H-covered 4H-SiC(11-20), neutral O atom on C's site, 1.07 nm² cell by r²SCAN+rVV10 (remark: this method missed its lab check; includes a rearrangement of the surface; other bonds change too; the dopant has lost some of that site's bonds) => E(top layer) − E(layer 5), negative if segregation is favourable -0.89 eV, segregation energy from the fifth atomic layer to the second atomic layer (negative if favourable) -0.59 eV